First-principles data

formula	case	method	remark	core-level Sb 3d5/2 binding-energy shift (relative to Sb bonded to 3 Si in gaseous Sb(SiMe3)3) [eV]
α-cristobalite SiO$_2$(101) surface with 4.9 single silanol groups per nm²	Sb atom (in C6H18Cl2GeSbSi2; bonded to Ge and 2 Si) of the adsorbed product of the step O-GeCl3* + Sb(SiMe3)3 → O-GeCl2(Sb(SiMe3)2)* + SiMe3Cl (earlier: GeCl4 binds at O-H and loses Cl as HCl), coverage = 0.61/nm2	HSE06 ΔSCF on r2SCAN+rVV10 geometries	not checked against measurements; the product may have lower forms; less sure, as electrons probably drifted into a level that the hole pulls down	0.96